DFT results

## gaseous B(NH2), name: amidoboron
CCSD(T)//ωB97X-D3(BJ) results
remark: not checked against measurements
adiabatic ionization potential: 9.07 eV

## aqueous In–As oxidation reaction between H<sub>2</sub>O<sub>2</sub> and the InCl<sub>2</sub>(H<sub>2</sub>O)–AsH<sub>2</sub> molecular cluster model of InAs, 3 further explicit waters, etchant at 1 mol/L, multistep oxidation
r2SCAN-D4/SMD//B3LYP-D4 results
remark: this method missed its lab check; the change with temperature is unreliable; B3LYP-D4 and ωB97M-V disagree, so the saddle may be misplaced; the metal has fewer neighbors than in many solids, so may react far more easily than its film; the metal may hold too few waters; ωB97M-V's barriers on metals are below measured ones
log10(k<sub>Eyring</sub>/s⁻¹) per bond at 80 °C with 1 mol/L etchant: 3.1

## an extra N atom in amorphous Ta36Si14N50, mean over cells, without zero-point energy
PBEsol on rescaled r2SCAN geometries results
remark: not checked against measurements; the glass itself settled at a site, which makes this unsure; a saddle's energy may be too low, if the glass itself settled; a cell of the glass isn't fully settled; exchange with the host's own atoms wasn't searched, and may be easier; for H in metallic glasses such barriers are mostly above the measured ones; a learned potential made the glass
activation barrier for diffusion: 2.65 eV

## the gas-phase dissociative ionization e⁻ + SeI4 → SeI3⁺ + I + 2 e⁻
ωB97M-V//ωB97X-D3(BJ) results
remark: not checked against measurements
0 K thermochemical threshold energy: 7.95 eV

## ZnInGaO<sub>4</sub> (R3m), substitutional magnesium on the zinc site (Mg<sub>Zn</sub>)
DFT-r2SCAN results
remark: this charge state isn't settled
r<sub>min</sub>(Mg–O), charge state q = +1: 1.97 angstrom
off-centre displacement of the Mg atom at charge +1: 0.09 angstrom

## reaction Al(CH<sub>3</sub>)<sub>2</sub>ClI* → Al(CH<sub>3</sub>)ClI* + CH<sub>3</sub>* on Al-terminated γ-TiAl(110)
rev-vdW-DF2 results
remark: this method puts whole depositions too far uphill
surface reaction energy ΔE, each adsorbate in its own cell: -0.21 eV

## bond scission of adsorbed HCN that gives CN* and H* on nickel (111)
optB88-vdW//rev-vdW-DF2 results
remark: the same calculation in rev-vdW-DF2 missed its lab check
energy barrier for the surface reaction from the adsorbed initial state: 1.08 eV
E<sub>TS</sub> relative to the gas-phase reactant: -0.47 eV

## SiH<sub>3</sub>Cl adsorbed on silicon (100)-(2×1) with one OH and one H on every dimer, the OH groups lined up on the same side of the row, coverage 0.85 per nm², intact
r2SCAN+rVV10 results
surface distortion energy: 0.04 eV
adsorbate deformation energy: 0.02 eV
adsorbate-surface interaction energy relative to the deformed fragments: -0.46 eV
non-local dispersion part of the adsorption energy: -0.20 eV
ΔZPE of adsorption: 0.04 eV
maximum harmonic frequency of the adsorbate: 2276 cm⁻¹

## second transition state in the aqueous cleavage of the Ta-N bond of TaO(OH)2-NHTaO(OH)2 (a cluster model of the oxidised surface of a nitride of Ta) by HO2⁻ (keeping its O-O bond), 3 further explicit waters, etchant at 1 mol/L, a path on which the metal first binds the new group; at this point: Ta-N breaks
ωB97M-V/SMD//B3LYP-D4 results
bond order (Wiberg) of the Ta–N linkage to the departing fragment: 0.04
central Ta atomic charge (IAO): 1.89 e
net atomic charge of the leaving N from IAO population analysis: -0.93 e

## SmAlO<sub>3</sub> perovskite, stress-free, space group Pnma, pseudocubic axes a ≤ b ≤ c
r2SCAN+rVV10 results
remark: not checked against measurements
average cation–anion–cation bond angle between linked octahedra: 159.9 °
largest absolute difference between a cell angle and 90°: 0.1 °

## NH<sub>2</sub>/NH-terminated amorphous Si<sub>3</sub>N<sub>4</sub> (4.3 NH<sub>2</sub>/nm², 4.3 NH/nm²), inhibitor layer of 2,2,6,6-tetramethyl-3,5-heptanedione (enol) (bound by Hthd + NH2* → C11H19O2* + NH3), 1.16 nm² cell
r2SCAN+rVV10 results
remark: this method missed its lab check on layers' densities and losses; one patch of a glass that a learned potential made; the slab has a lower form; this layer may not form
reaction energy per added molecule from 0 to 0.9 per nm²: -0.50 eV
reaction energy per added molecule from 0.9 to 1.7 per nm²: -0.44 eV
reaction energy per added molecule from 1.7 to 2.6 per nm²: 3.53 eV

## HfSiO4 (I41/amd), vacancy of O, charge +1, spin 1/2, about Cs symmetry, nucleus: O with 1 Si at 1.61 Å and 2 Hf at 2.13 to 2.29 Å, 1.61 Å from the atom with the most spin, mean of 2 alike
r2SCAN on HSE06 geometries results
remark: this charge is never the stable one; in a test radical the isotropic part was over 25% off the all-electron value
¹⁷O hyperfine coupling (A<sub>xx</sub> + A<sub>yy</sub> + A<sub>zz</sub>)/3: -32.2 MHz
anisotropic ¹⁷O hyperfine coupling constant b (A∥ = a + 2b): -9.56 MHz

## clean Co(0001) surface versus an a-SiO<sub>2</sub> surface with 4.1 OH groups per nm², initial uptake of HfCl4 after the inhibitor aniline (100 Pa; a layer with a one-molecule gap in each cell wherever it stays), precursor at 10 Pa
transition-state theory on optB88-vdW//r2SCAN+rVV10 (no better than guessing on published processes) results
remark: r2SCAN+rVV10 missed its lab check on sticking probabilities; first steps on ideal surfaces, not a film's selectivity; one patch of a glass that a learned potential made; the slab has a lower form; this approach missed its lab check on selectivity; uptake on Co(0001) may be too high
orders of magnitude by which uptake on Co(0001) is faster than on SiO<sub>2</sub> at 150 °C: 0.0
orders of magnitude by which uptake on Co(0001) is faster than on SiO<sub>2</sub> at 250 °C: 0.0
orders of magnitude by which uptake on Co(0001) is faster than on SiO<sub>2</sub> at 350 °C: 0.1

## dissociative attachment of a free electron to NbI<sub>3</sub> (gas phase, products NbI<sub>2</sub>⁻ and I)
CCSD(T)//ωB97X-D3(BJ) results
remark: not checked against measurements; includes a large, rough spin-orbit shift
0 K thermochemical threshold energy: 0.96 eV

## HF-mediated Si–N bond scission in aqueous solution at a Si(OH)-NH vertex of the Si<sub>4</sub>(NH)<sub>6</sub> cage (silicon nitride cluster model, H on the other vertices), 3 further explicit waters, etchant at 1 mol/L, associative path
r2SCAN-D4/SMD//B3LYP-D4 results
remark: this method missed its lab check
free energy of the pre-reaction complex with respect to the isolated reactants at 25 °C: -12.8 kJ mol⁻¹
Gibbs free energy change at 25 °C from the separated reactants to transition state 1 (Si-F bond-forming step): 7.0 kJ mol⁻¹
ΔG<sub>IM</sub> relative to the sum of the isolated reactants (adduct intermediate, T = 25 °C): -47.4 kJ mol⁻¹
Gibbs free energy of TS2 (Si–N bond cleavage) relative to the separated reactants at 25 °C: -44.8 kJ mol⁻¹
G(product complex) − G(separated reactants) at 25 °C: -119.2 kJ mol⁻¹

## free-standing HfO<sub>2</sub> slab (parent phase: monoclinic P21/c, orientation: (-111), cation layers: 2), with 4 H2O taken up on each face per 44 Å² cell
one-shot HSE06 on r2SCAN+rVV10 orbitals and geometries results
remark: the same calculation in r2SCAN+rVV10 missed its lab check
specific surface energy (mean of both faces, relative to the crystal and free H2O at 0 K): -0.3 J m⁻²
total-energy change on adsorption per H<sub>2</sub>O added to the pristine slab (negative if stabilizing): -0.950 eV

## Si<sub>32</sub>C<sub>16</sub>O<sub>48</sub>H<sub>32</sub> supercell representing OSG (SiCOH) with one CH<sub>2</sub> bridge per three oxygen bridges, reaction Si-O + NH3 → Si-NH2 + H-O of one molecule with one Si-O bond, at one 1.62 Å bond picked for a low product, with the attacked Si bonded to 4 O, and the leaving O to 2 Si at an angle of 131° to the bond
PBE0-D3(BJ) on r2SCAN+rVV10 geometries results
remark: not checked against measurements; the glass is a bond-switching model
initial-state energy (molecule next to the bond) referenced to the free gas and the bare glass: -0.47 eV

## initially bare Mo(110), after adsorbing 4.8 F per nm², 0.84 nm² cell
r2SCAN+rVV10 results
mean QTAIM (Bader) atomic charge in the starting surface, surface Mo subsequently bonded to 1 added F: -0.07 e
mean QTAIM (Bader) atomic charge of surface Mo in the modified surface, 1 added F attached: 0.17 e
average backbond length to Mo before the modification for surface Mo bound to 1 of the added F (intact backbonds only): 2.695 angstrom
mean interatomic distance along intact Mo–Mo back bonds in the modified surface, for surface Mo binding 1 added F: 2.705 angstrom

## amorphous In-Ga-Zn oxide (In:Ga:Zn = 2:1:2), O atom (neighbours Ga at 1.92 Å (which has 4 O), In at 2.11 Å (5 O), In at 2.21 Å (4 O); 3.25 Å from the defect) at an O vacancy (charge +1; the missing O was bonded to 3 In and 1 Zn; nearest metals In at 2.0 Å, Zn at 2.1 Å, In at 2.2 Å, In at 2.6 Å and Zn at 3.6 Å)
DFT-r2SCAN results
remark: not checked against measurements; a learned potential made the glass; this form is never the stable one in HSE06
one-third of the trace of the ¹⁷O hyperfine tensor: -33.3 MHz
smallest-magnitude principal value of the ¹⁷O hyperfine tensor: -26.0 MHz
oxygen-17 principal hyperfine parameter A of intermediate magnitude: -26.2 MHz
largest-magnitude principal component of the oxygen-17 hyperfine interaction: -47.7 MHz

## clean TiN (100) facet, reaction [C2H5O]* + RuCp2 → C5H5* + [C2H5O]Ru(C5H5) (RuCp2 = bis(cyclopentadienyl)ruthenium) at a full inhibitor layer of ethanol (bound by EtOH → C2H5O* + ½ H2; 6.7 per nm²), 1.78 nm² cell
rev-vdW-DF2//r2SCAN+rVV10 results
remark: not checked against measurements; from a constrained structure, not a true saddle
transition-state energy referenced to the reactants at infinite separation: 6.67 eV
activation energy E<sub>a</sub> referenced to the adsorbed state: 7.08 eV

## bare C54-TiSi<sub>2</sub>(001) slab, HfCl4 adsorbed on a full inhibitor layer of acetic acid (bound by AcOH → C2H3O2* + H*; 3.2 per nm²), less one molecule per cell,, 1.57 nm² cell
r2SCAN+rVV10 results
remark: the slab has a lower form
d(Hf_mol···H_inh), shortest: 1.98 angstrom
d<sub>min</sub>(Hf_molecule–Si_surface): 2.77 angstrom
d<sub>min</sub>(Cl_molecule–Ti_surface): 2.42 angstrom
elevation of the precursor's Hf above the highest non-hydrogen atom of the undisturbed layer: -1.6 angstrom
net Bader charge of the adsorbed molecule: -0.52 e

## gas-phase reaction Bi(OEt)3 + H2O → Bi(OH)(OEt)2 + EtOH
ωB97M-V//PBE0-D3(BJ) results
remark: not checked against measurements
heat of reaction at 298 K (ΔH, negative if exothermic): 2.3 kJ mol⁻¹
Gibbs free energy change of the reaction at 298 K and 1 bar: -4 kJ mol⁻¹
Gibbs free energy change of the reaction at 500 K and 1 bar: -11 kJ mol⁻¹
Gibbs free energy change of the reaction at 700 K and 1 bar: -17 kJ mol⁻¹

## Al[N(CH<sub>3</sub>)<sub>2</sub>]3 adsorbate on Al<sub>3</sub>Sc(111) with mixed Al/Sc termination
rev-vdW-DF2 results
d<sub>min</sub>(Al_ads-Al_surf): 2.73 angstrom
minimum bond length from adsorbed-species aluminum to surface scandium: 2.98 angstrom
minimum bond length from adsorbed-species nitrogen to surface scandium: 2.36 angstrom
minimum bond length from adsorbed-species nitrogen to surface aluminum: 2.07 angstrom
r<sub>max</sub>(Al–N), adsorbate-internal bonds: 1.96 angstrom
r<sub>max</sub>(C–N), adsorbate-internal bonds: 1.48 angstrom

## the reaction CH3O* → HCHO* + H* on Si-terminated CoSi2(111)
rev-vdW-DF2 results
remark: not checked against measurements
surface reaction energy ΔE, each adsorbate in its own cell: 0.45 eV

## reaction chd* → cyclo[CH2CHCHCHCHCH]* + H* on Ir(111) precovered with 11.6 F per nm², 1.03 nm² cell, chd: 1,3-cyclohexadiene
harmonic transition-state theory on optB88-vdW//rev-vdW-DF2 results
remark: the same calculation in rev-vdW-DF2 missed its lab check on clean surfaces' barriers; may be too fast, as any rise to the separated fragments isn't counted
log₁₀ of the forward rate constant k<sub>f</sub> (s⁻¹) at 200 °C: 8.7
log₁₀ of the forward rate constant k<sub>f</sub> (s⁻¹) at 300 °C: 9.5
log₁₀ of the forward rate constant k<sub>f</sub> (s⁻¹) at 400 °C: 10.0

## YSi (Cmcm), Y vacancy
DFT-PBEsol results
remark: the same calculation in r2SCAN missed its lab check on diffusion in compounds
effective formation energy at 300 °C and exact stoichiometry: 2.26 eV

## (101) face of alpha-cristobalite SiO<sub>2</sub> carrying 4.9 hydroxyls per square nanometre as single silanols, Al atom (in C2H7AlN; bonded to N and C, and to 2 O of the surface) of the adsorbed product of the step O-AlEt2* + NH3 → O-AlEt(NH2)* + C2H6 (earlier: AlEt3 monomer binds at O-H and loses Et as C2H6), coverage 0.61 per nm²
PBEsol ΔSCF on r2SCAN+rVV10 geometries results
remark: its lab check passed, but had no case like this; its calibration, in a metal, may not carry over; the product may have lower forms
BE(Al 2p3/2) relative to E<sub>vac</sub> of the surface prior to adsorption (single-line experimental calibration): 79.20 eV

## polar orthorhombic (Pca21) HfO2 with Ce on 37.5% of the cation sites, stress-free, one quasi-random Hf20Ce12O64 cell
r2SCAN+rVV10 results
remark: the polar phase is strongly distorted
Bader charge of Ce (average): 2.41 e
Bader charge of Hf (average): 2.73 e
Bader charge of O (average): -1.30 e

## tetragonal GeO<sub>2</sub>, substitutional boron on the oxygen site (B<sub>O</sub>)
DFT-HSE06 results
q<sub>max</sub> (stable charge states): 5 e
minimum stable charge state: -1 e

## α-ThSi2-type LaSi<sub>2</sub>, r2SCAN structure
DFT-PBEsol results
G/A (ballistic) across (001): 0.514 ×10¹⁵ S/m²
G/A (ballistic) across (100): 0.551 ×10¹⁵ S/m²
G/A (ballistic) across (110): 0.557 ×10¹⁵ S/m²
G/A (ballistic) across (101): 0.541 ×10¹⁵ S/m²
G/A (ballistic) across (111): 0.556 ×10¹⁵ S/m²

## gas-phase dissociative electron attachment e⁻ + BiMe3 → BiMe2⁻ + CH3
r2SCAN-D4//ωB97X-D3(BJ) results
remark: not checked against measurements
0 K thermochemical threshold energy: 1.17 eV

## interfacial C interstitial in the coincidence cell of tetragonal MoSi<sub>2</sub>(110) on Ta-terminated WC-type TaN(0001), most stable interstitial site, one solute atom per 0.71 nm², matched at 4:9 surface cells, rotated by 0.1°, TaN strained by 2.8% and 2.5%
DFT-r2SCAN results
remark: not checked against measurements; an idealized interface, with no sites tried inside the TaN
energy of the segregated solute minus that of the solute at an interstitial site in bulk MoSi<sub>2</sub>: -4.23 eV